Simulation summary

formula	space group	case	functional	result
CaPt₂GaSi	Cmme, #67	Fe_{Pt} defect (5-fold site), 1 in every 12 substituted	SevenNet-0 (machine-learned potential)	substitution energy 1.8 eV
ZrSi₂ (zirconium disilicide)	C2/c, #15	In_{Zr} defect, 1 in every 10 substituted	DFT (PBEsol)	density of states within about 0.4 eV of the Fermi level 0.299 states/eV per atom
Al₇P₄As₃	R3, #146	Ge_{P} defect (site 2 of 2), 1 in every 12 substituted	r2SCAN meta-GGA	lattice constant a 10.45 Å; lattice constant c 9.634 Å; mean distance from the doped site to its 4 nearest neighbours 2.438 Å; change in volume per atom 0.784 %
GdAl₂Si₂	P3̄m1, #164	-	HSE06 hybrid DFT	net magnetic moment 1.4 μB/atom
Ag2ZnSiS4	Pmn21	Ge substituting for Si, 1 in 4	HSE06 hybrid DFT	substitution energy 1.0 eV
GdCuOSe	P4/nmm	(100) surface, 5.8 Å film	r2SCAN meta-GGA	ionization energy 3.4 eV
Ta₃MoVSe₁₀	R3m, #160	-	HSEsol	largest spin moment on one atom 1.303 μB
MgY₈S₄	C2/m, #12	Mg_{Y}× defect (site 1 of 2), 26-atom simulation cell, with respect to the elemental phases	PET-MAD-S 1.6 (machine-learned potential)	formation energy 1.2 eV
NbMoGe₄	C2/m, #12	-	DFT (PBEsol)	formation energy -0.3 eV/atom
Sr₄BiTe₃	Pm3̄m, #221	I_{Te} defect, 1 in every 12 substituted	HSEsol	density of states within about 0.4 eV of the Fermi level 0.403 states/eV per atom
Ti₂NbC	C2/m, #12	(010) surface, 10.6 Å slab	r2SCAN meta-GGA	surface energy 2.6 J/m2
Ca₂VIr₃	P6₃/mmc, #194	(101̄0) surface, 14.2 Å slab	DFT (PBEsol)	work function 3.2 eV